Computed values

An N atom (in a molecule with no bond to the surface; bonded to H and 2 C; donating an H bond to O) of intact adsorbed imidazole on amorphous SiO2 with 4.1 Si-CH3 groups/nm² (θ = 0.69 nm⁻²) was studied in r2SCAN ΔSCF on r2SCAN+rVV10 geometries (remark: not checked against measurements; one small patch, and a learned potential made the glass), where its core-level N 1s binding-energy shift (relative to N bonded to H and 2 C in gaseous imidazole) equals -1.63 eV, its initial-state part of the N 1s shift (relative to N bonded to H and 2 C in gaseous imidazole) equals -0.57 eV and its final-state (screening) part of the N 1s shift (relative to N bonded to H and 2 C in gaseous imidazole) equals -1.06 eV.
Within PBEsol ΔSCF on r2SCAN geometries, Si on N's site next to a vacancy of N in β-Si3N4 (P63/m) (charge +2, on the N site with 3 Si at 1.73 to 1.74 Å and the N site with 3 Si at 1.73 Å, atom: N with 4 Si at 1.86 to 1.92 Å, 1.9 Å from the defect) (remark: such values missed their lab check) is found to have a N 1s core-level shift relative to the same site in the perfect crystal of 2.25 eV and a N 1s binding energy minus its site-averaged value in the defect-free lattice of 1.96 eV.
An N atom (in C6H18HfN3; bonded to 2 C and Hf; one of 2 alike) of the adsorbed product of the step N-H* + Hf(NMe2)4 → N-Hf(NMe2)3* + HNMe2 on aminated monoclinic HfO2(001), with 3.8 bridging NH2 and 3.8 bridging OH per nm² (coverage 0.95 per nm²) was studied in r2SCAN ΔSCF on r2SCAN+rVV10 geometries (remark: not checked against measurements; the surface is metastable, as it has a lower form; the product may have lower forms), where its N 1s ΔBE (ref.: N bound to 2 C and 1 Hf in gaseous Hf[N(CH3)2]4) equals -1.13 eV, its initial-state contribution to ΔCEBE(N 1s) w.r.t. N bonded to 2 C and Hf in an isolated Hf(NMe2)4 molecule equals -0.20 eV and its N 1s BE shift, final-state part (ref. N bonded to 2 C and Hf in TDMAH gas) equals -0.93 eV.